crystal, symmetry, case, functional, "refractive index at 589 nm, if that lies below the direct gap, on HSE06's bands", "birefringence at 589 nm, if that lies below the direct gap, on HSE06's bands"
tetragonal Zr2La2O5S2, #139, wavelength: 589, "HSE06 with independent particles, at 589 nm", 2.20, 0.010
tetragonal WSc2O6, #136, wavelength: 589, "HSE06 with independent particles, at 589 nm", 2.19, 0.083